According to PET-MAD-S 1.6 (machine-learned potential), the (110) surface of RhPt in P4/nmm (7.7 Å film) has a surface energy of 2.31 J/m2.

At the r2SCAN+D3(BJ) level, As on the S site (As_S) (site 3 of 3) in Hf2PtS6 in P-3m1 (on 1 of 24 sublattice sites) shows a substitution energy of 3.08 eV.

According to r2SCAN+SOC, Ag on the vanadium site (Ag_V) in A15 AuV3 (on 1 of 24 sublattice sites) has a density of states within about 0.4 eV of the Fermi level of 1.213 states/eV per atom.

According to PBEsol, a slab cut parallel to the (10-10) plane of GeNi2Zn2 (thickness: approx. 14 Å, indexing: ordered cell, substitution: Pt for outermost Ni) has a density of states within about 0.2 eV of the Fermi level of 0.420 states/eV per atom.

According to r2SCAN, a neutral O vacancy (V_O) (site 3 of 8) in GeO8Ti2Zr in Cm (supercell of 36 atoms) has a mean outward shift of the defect site's first shell of neighbours of -0.098 Å and a largest shift of a host atom of 0.183 Å.

At the PBEsol+D3 level, Ag4Ga4Se3S5 in P1 shows a mean electron effective mass of 0.10 m_e.

According to WC, the (11-20) KRhSe2 surface in P-3m1 (9.6 Å slab) has an ionization energy of 3.50 eV.

According to PBEsol, a slab cut parallel to the (001) plane of CaIn2Pd (thickness ≈ 8 Å, Sn substituted for the outermost In) has a density of states within about 0.2 eV of the Fermi level of 0.738 states/eV per atom.

At the r2SCAN level, Ca2FeO8PtSr2 in Amm2 shows a net magnetic moment of 0.30 μB/atom.

According to HSE06, FeHgO in C2/m (remark: doubtful: it includes the strain energy of another functional's geometry) has a formation energy of -0.59 eV/atom.

At the GAM level, a neutral Cu vacancy (site 2 of 4) in Cu9ZnGa2 in P4/mmm (48-atom cell, from the pure elements) (remark: doubtful: it includes the strain energy of another functional's geometry) shows a formation energy of 1.45 eV.

At the r2SCAN level, a neutral Kr interstitial in Sc6In2N in Fm-3m (36-atom cell) shows a density of states within about 0.4 eV of the Fermi level of 0.795 states/eV per atom.

According to r2SCAN, Ge on the Ga site (Ge_Ga) in AgGaPt2 in P4/mmm (on 1 of 8 sublattice sites) has a density of states within about 0.4 eV of the Fermi level of 0.246 states/eV per atom.

According to PBEsol, Al3Ir2RhZr3 in P-62m has a volume of 17.0 Å³/atom.

According to HSE06, Pt5Rh in Cmmm has a theoretical band gap of 0.00 eV.

At the PBEsol level, the (100) BaInP surface in P4/nmm (11.3 Å slab) shows a density of states within about 0.2 eV of the Fermi level of 0.388 states/eV per atom.

According to r2SCAN, Ir2Nb3Ta4W in Amm2 has a mean distance from Nb to its 14 nearest neighbours of 3.000 Å.

At the r2SCAN level, the (11-20) AgAl2AuO4 surface in P-6m2 (4.3 Å slab) shows an ionization energy of 4.65 eV.

According to HSE12s, Al4Co3Ni3Ta2 in I4/mmm has a volume of 12.2 Å³/atom.

At the r2SCAN+rVV10 level, a neutral O interstitial (O_i) in HfO6Ti2 in Cm (36-atom cell, μ_i = μ_i(pure element)) shows a formation energy of 1.50 eV.

According to revTPSS, Cl substituting for F in SrCrF4 in I4/mcm (1 in 16) has a net spin moment of the cell of 16 μB and a largest spin moment on one atom of 3.677 μB.

According to r2SCAN+D4, an ultrathin sheet of Bi2Te3 (bismuth(III) telluride) in R3m (1 monolayer) (remark: doubtful) has a hole mass (harmonic mean over directions) of 0.505 m_e.

According to HSE06, the (110) CoIr4 surface in I4/m (4.2 Å slab) has a theoretical band gap of 0.00 eV.

According to r2SCAN, a neutral As vacancy (V_As) (site 3 of 4) in AlAs2Ga2P in C2 (48-atom cell, μ_i = μ_i(pure element)) has a formation energy of 3.86 eV.

According to OFR2, the (11-20) MgO3Zn2 surface in P-3m1 (6.0 Å slab) has an electron affinity of 4.20 eV.

According to HSE06, the (10-10) SSc2 surface in P63/mmc (11.9 Å slab) has a density of states within about 0.2 eV of the Fermi level of 0.659 states/eV per atom.

According to optB88-vdW, Pb on the As site (Pb_As) in AsBaSc in P4/nmm (on 1 of 8 sublattice sites) (remark: doubtful: it includes the strain energy of another functional's geometry) has a substitution energy of 1.91 eV.

At the r2SCAN level, a neutral Cu-on-Si antisite defect (Cu_Si) in Ba3Cu3Si2 in R-3m (supercell of 32 atoms) shows a density of states within about 0.4 eV of the Fermi level of 0.451 states/eV per atom.

According to r2SCAN, S on the N site (S_N) (site 5 of 8) in Cr2N4NbTi in P1 (on 1 of 16 sublattice sites) has a density of states within about 0.4 eV of the Fermi level of 0.351 states/eV per atom, a spin polarisation near the Fermi level of -1.43 %, a net spin moment of the cell of 0.150 μB and a largest spin moment on one atom of 2.641 μB.

According to r2SCAN, RhCoHgGa in F-43m has a density of states within about 0.4 eV of the Fermi level of 0.542 states/eV per atom, a spin polarisation near the Fermi level of -25.10 % and a largest spin moment on one atom of 1.629 μB.

According to vdW-DF2, Au on the Cu site (Au_Cu) in Cu2O3Sr in Cmmm (on 1 of 12 sublattice sites) (remark: doubtful: it includes the strain energy of another functional's geometry) has a substitution energy of 1.70 eV.

According to r2SCAN, a neutral Cs vacancy (V_Cs) in CsCu4Se3 in P4/mmm (supercell of 32 atoms) has a density of states within about 0.4 eV of the Fermi level of 0.551 states/eV per atom.